First-principles data

Crystal	Space group	Functional	Mean electronic relative permittivity	Long-wavelength refractive index (mean over directions)
KGaPH	P3m1	r²SCAN+D3(BJ)-ATM	5.871	2.423